Within PBEsol on HSE06 geometries, a F dopant on an O site neighboring a vacancy on the O sublattice in polar orthorhombic hafnia (space group Pca21) (charge 0, spin 1/2, on the O site with 3 Hf at a mean 2.10 Å and the O site with 4 Hf at a mean 2.18 Å, about C1 symmetry, nucleus: F with 3 Hf at 2.13 to 2.33 Å, part of the defect, 2.33 Å from the atom with the most spin) (remark: the electron may be partly the host's own) is found to have a local spin population from Voronoi analysis of 0.050 electrons.
Within PBEsol on HSE06 geometries, a Ru interstitial defect in 4H-silicon carbide (space group P63mc) (4H polytype, charge +1, spin 1/2, about Cs symmetry, nucleus: Si with 4 C at 1.84 to 1.88 Å, 4.01 Å from the atom with the most spin) is found to have a local spin population from Voronoi analysis of 0.026 electrons.